Relaxed structures from a DFT study of N on O's site next to N on O's site in Si2N2O (Cmc21)

They can include metastable forms, forms that only their symmetry keeps from distorting, and reference structures, such as a clean host or a free molecule. Many lattices were held, and may come from another functional. Learned potentials proposed many of the starting structures, and made any amorphous part.

A supercell with the defect (66 N, 30 O and 64 Si atoms, charge -1, net moment 1 μB), relaxed in HSE06:
160
Lattice="4.4423 8.2515 -9.7118 -4.4423 -8.2515 -9.7118 -13.327 -2.7505 0" pbc="T T T"
N -1.98 -0.682 -18.664
Si -11.76 -3.569 -17.004
Si -10.449 -0.821 -16.997
Si -7.302 -0.83 -16.991
Si -1.577 -0.82 -16.996
O -13.33 -3.901 -16.762
O -8.877 -1.142 -16.746
N -11.365 -2.07 -16.241
N -6.385 -2.072 -16.238
N -2.491 -2.069 -16.239
N -6.933 0.682 -16.241
N -1.961 0.683 -16.239
Si -10.465 -4.674 -14.575
Si -7.31 -4.664 -14.559
Si -11.754 -1.92 -14.574
Si -6.012 -1.939 -14.555
Si -2.866 -1.936 -14.557
Si -10.457 0.828 -14.57
Si -7.307 0.822 -14.568
Si -1.579 0.825 -14.57
O -8.894 -4.363 -14.347
O -4.439 -1.597 -14.343
O -8.882 1.143 -14.333
O -0.002 1.149 -14.343
N -10.853 -6.175 -13.815
N -11.375 -3.425 -13.815
N -6.409 -3.427 -13.807
N -2.474 -3.425 -13.807
N -10.842 -0.675 -13.812
N -6.932 -0.679 -13.815
N -1.948 -0.677 -13.813
N -6.393 2.073 -13.816
N -2.493 2.074 -13.812
Si -10.477 -6.335 -12.144
Si -7.35 -6.315 -12.14
Si -11.748 -3.576 -12.143
Si -5.962 -3.627 -12.116
Si -2.92 -3.625 -12.116
Si -10.46 -0.826 -12.142
Si -7.307 -0.843 -12.142
Si -1.574 -0.841 -12.14
Si -6.022 1.922 -12.144
Si -2.867 1.92 -12.141
Si -1.568 4.672 -12.141
Si 1.581 4.675 -12.141
O -8.917 -6.702 -11.924
O -13.319 -3.881 -11.909
O -8.891 -1.134 -11.914
O -4.445 1.618 -11.903
O 0.007 4.352 -11.908
N -4.441 -4.056 -11.773
N -11.402 -7.575 -11.382
N -15.141 -7.548 -11.402
N -10.834 -4.824 -11.382
N -7.069 -4.797 -11.403
N -11.374 -2.07 -11.382
N -6.414 -2.08 -11.388
N -2.466 -2.079 -11.386
N -10.835 0.679 -11.381
N -6.938 0.678 -11.391
N -1.95 0.678 -11.387
N -6.401 3.43 -11.388
N -2.485 3.428 -11.384
N 1.955 6.18 -11.383
Si -16.15 -10.166 -9.705
Si -14.86 -7.407 -9.727
Si -11.744 -7.426 -9.703
Si -6.071 -7.414 -9.703
Si -10.47 -4.669 -9.707
Si -7.355 -4.652 -9.728
Si -11.763 -1.924 -9.713
Si -6.006 -1.942 -9.737
Si -2.872 -1.94 -9.735
Si -10.455 0.819 -9.71
Si -7.305 0.812 -9.719
Si -1.581 0.818 -9.715
Si -6.011 3.565 -9.721
Si -2.863 3.571 -9.713
Si -1.574 6.32 -9.71
Si 1.571 6.314 -9.713
O -4.44 -1.609 -9.459
O -8.88 1.133 -9.473
O -0.008 1.155 -9.48
O -4.438 3.886 -9.486
O -0.001 6.63 -9.47
O -13.297 -7.084 -9.41
O -8.917 -4.313 -9.425
N -4.446 -7.198 -9.268
N -15.231 -8.919 -8.963
N -11.371 -8.937 -8.953
N -10.812 -6.186 -8.957
N -6.99 -6.165 -8.962
N -11.41 -3.436 -8.958
N -6.413 -3.432 -8.956
N -2.467 -3.43 -8.955
N -10.835 -0.687 -8.955
N -6.923 -0.688 -8.963
N -1.957 -0.684 -8.958
N -6.392 2.064 -8.963
N -2.495 2.066 -8.955
N -6.907 4.817 -8.957
N -1.952 4.816 -8.953
N 1.955 4.814 -8.954
Si -10.458 -6.323 -7.28
Si -7.317 -6.318 -7.281
Si -11.766 -3.573 -7.281
Si -6.016 -3.578 -7.297
Si -2.864 -3.577 -7.296
Si -10.455 -0.828 -7.281
Si -7.304 -0.833 -7.296
Si -1.585 -0.826 -7.289
Si -6.022 1.924 -7.289
Si -2.872 1.926 -7.281
Si -1.572 4.672 -7.278
Si 1.579 4.675 -7.278
O -4.44 -3.894 -7.06
O -8.88 -1.149 -7.054
O 0.003 4.351 -7.055
O -8.888 -6.633 -7.017
O -13.338 -3.889 -7.035
O -4.448 1.613 -7.049
N -15.278 -7.571 -6.526
N -10.845 -4.817 -6.527
N -6.929 -4.817 -6.524
N -11.377 -2.07 -6.526
N -6.387 -2.073 -6.529
N -2.494 -2.073 -6.526
N -10.83 0.678 -6.528
N -6.932 0.675 -6.535
N -1.961 0.678 -6.526
N -6.405 3.429 -6.534
N -2.493 3.43 -6.527
Si -10.464 -4.669 -4.856
Si -7.311 -4.671 -4.856
Si -11.755 -1.914 -4.852
Si -6.01 -1.925 -4.86
Si -2.861 -1.922 -4.856
Si -7.31 0.823 -4.864
Si -1.582 0.835 -4.853
Si -10.464 0.835 -4.848
O -8.887 -4.353 -4.623
O -4.436 -1.615 -4.616
O -8.88 1.127 -4.63
O -0.005 1.143 -4.63
N -11.383 -3.427 -4.098
N -6.392 -3.429 -4.098
N -2.484 -3.428 -4.098
N -10.827 -0.681 -4.101
N -6.915 -0.676 -4.101
N -1.95 -0.677 -4.096
N -2.511 2.069 -4.101
Si -11.752 -3.56 -2.422
Si -10.428 -0.816 -2.43
Si -7.304 -0.836 -2.433
Si -1.581 -0.808 -2.421
O -13.33 -3.865 -2.181
O -8.861 -1.213 -2.221
N -11.35 -2.062 -1.669
N -6.374 -2.072 -1.672
N -1.987 0.689 -1.667
